DFT results

CsC2N5 [C2/c]; r2SCAN; effective electron mass at 10° to the ab-plane normal 4.0 m0; me*[010] 4.2 m0; electron effective mass along a direction 10° from [100] 12 m0
CaLa2TiO6 [P21/c]; r2SCAN + spin-orbit coupling; spin splitting of the valence band 0.00 meV; α (VB spin splitting) 0.00 eV Å; spin-splitting energy ΔE (CB) 0.00 meV; SOC-induced spin-splitting parameter α (conduction band) 0.00 eV Å
La6Co3Cu [P21/m]; r2SCAN; worst-axis resistivity scaling figure of merit ρ0 × λ 78.0 ×10⁻¹⁶ Ω m²
C5H6N2O2S [P-1]; r2SCAN+rVV10; formation energy -0.25 eV per atom
ScHf2Rh2 [Cmcm]; r2SCAN; N(EF) including spin-orbit coupling 0.62 per eV per atom; E_coh (SOC) 6.07 eV per atom
AuGaSe2 [C2]; r2SCAN+rVV10; EFG Vzz (Ga) -3.58 ×10²¹ V/m²; Ga-site field-gradient asymmetry parameter 0.73; abs(CQ) for Ga 14.8 MHz; highest-frequency Ga NQR line 8.02 MHz
Mg3RhGa [Cmcm]; r2SCAN; interband ε2 at 3 eV 14; interband ε2 at 5 eV 5.5
MnFe [Imma]; r2SCAN; average volume per atom 12.8 Å³/atom